Calculated properties

| Formula | Case | Method | Remark | Overall barrier (without zero-point energy) [eV] |
|---|---|---|---|---|
| outward migration of S at the FM Ni(100) surface | S at 1.8 atoms/nm², initial state the most stable site 2.15–4.3 Å beneath the surface, final state the most stable surface site | r2SCAN+rVV10 on rescaled rev-vdW-DF2 geometries | not checked against measurements; a host atom moved far off its site; the saddle leads to a state with a displaced host atom | 0.00 |